Crystal & System & Method & Remark & Result \\
\hline
monoclinic β-Ga$_2$O$_3$ (C2/m) with 4.17% of the Ga atoms replaced by Mn (1.6×10²¹ cm⁻³) & dopants: neutral and periodic, site neighbors: 6 O, lattice: undoped r2SCAN, site symmetry: m, SOC: off & HSE06 on r²SCAN geometries & not checked against measurements; another form is close in energy, and other methods may prefer it & calculated mean energy of the second-lowest majority-spin in-gap impurity band relative to the VBM 4.03 eV; calculated lower edge of the second-lowest majority-spin in-gap impurity band relative to the valence band maximum 4.00 eV; calculated maximum energy of the second-lowest majority-spin in-gap impurity band above the VBM 4.09 eV; filling fraction of the second-lowest in-gap impurity band in the majority-spin channel 0.0 %; percentage of the second-lowest majority-spin gap impurity band residing on the Mn atom 67 %; fraction of the second-lowest majority-spin in-gap impurity band localized on the neighbors of Mn 24 % \\
MgZnO$_2$ (Pmc2₁) with 12.5% W substitution for Zn (2.6×10²¹ cm⁻³) & chemically ordered alloy, neutral supercell dopants, host r2SCAN lattice constants, m site symmetry, SOC neglected & TASK on r²SCAN geometries & not checked against measurements; the host is distorted throughout the cell; another form is close in energy, and other methods may prefer it; the valence band edge is ill-defined & calculated mean energy of the second-lowest majority-spin in-gap impurity band relative to the VBM 2.76 eV; calculated lower edge of the second-lowest majority-spin in-gap impurity band relative to the valence band maximum 2.64 eV; calculated maximum energy of the second-lowest majority-spin in-gap impurity band above the VBM 2.87 eV; filling fraction of the second-lowest in-gap impurity band in the majority-spin channel 100 %; percentage of the second-lowest majority-spin gap impurity band residing on the W atom 72 %; fraction of the second-lowest majority-spin in-gap impurity band localized on the neighbors of W 16 % \\
4H-SiC (P63mc) with O on 2.78% of the Si sites (1.3×10²¹ cm⁻³) & periodic array of neutral dopants, site beside 4 C (hexagonal), at the undoped r2SCAN lattice, site symmetry m, no spin-orbit coupling & LAK on r²SCAN geometries & not checked against measurements; another form is close in energy, and other methods may prefer it & calculated mean energy of the second-lowest majority-spin in-gap impurity band relative to the VBM 0.55 eV; calculated lower edge of the second-lowest majority-spin in-gap impurity band relative to the valence band maximum 0.36 eV; calculated maximum energy of the second-lowest majority-spin in-gap impurity band above the VBM 0.82 eV; filling fraction of the second-lowest in-gap impurity band in the majority-spin channel 100 %; percentage of the second-lowest majority-spin gap impurity band residing on the O atom 21 %; fraction of the second-lowest majority-spin in-gap impurity band localized on the neighbors of O 46 % \\